Formula, Symmetry, Method, Remark, Magnetic moment [μ_B/atom]
LiAuO2, C2/m, DFT-r2SCAN, -, 0.0
hexagonal BaRh2, P63/mmc, DFT-r2SCAN, -, 0.0
orthorhombic TlMg2H2F7, Amm2, r²SCAN+rVV10, -, 0.0
tetragonal MgAl2Ge2Se6, I-42m, r²SCAN+rVV10, -, 0.0
cubic FeSi2, Fm-3m, DFT-PBE, -, 0.1
tetragonal DyCuSi3, I4mm, DFT-r2SCAN, 4f moments left out, 0.0
rhombohedral HfNI, R-3m, r²SCAN+rVV10, -, 0.0
trigonal LiIr3, P-3m1, r²SCAN+rVV10, -, 0.0
monoclinic Ho2RuPt, P21/m, DFT-r2SCAN, 4f moments left out, 0.0
trigonal Sc2HCl, P3m1, BEEF-vdW, -, 0.0
Y2PdAg, Fm-3m, DFT-r2SCAN, -, 0.0
BaIn2GeTe6, C2/m, r²SCAN+rVV10, -, 0.0
ScRu4B4, I41/acd, DFT-r2SCAN, -, 0.0
orthorhombic LiMoO2(PO4), Fddd, DFT-r2SCAN, -, 0.0
K2PbCl6, P-31m, r²SCAN+rVV10, -, 0.0
orthorhombic MgZn2N2, Pmna, DFT-r2SCAN, -, 0.0